Computed values

r2SCAN run on LiSr2ScB4O10 [P21/c, monoclinic] finished: formation energy from the elements = -3.01 eV per atom
r2SCAN run on Sr2LaMgIr [P4/mmm, tetragonal] finished: formation energy from the elements = -0.30 eV per atom
HSE06 run on BeTaBO5 [P21/c, monoclinic] finished: formation energy from the elements = -2.63 eV per atom
r2SCAN+rVV10 run on Ba6O [R-3] finished: formation energy from the elements = -0.77 eV per atom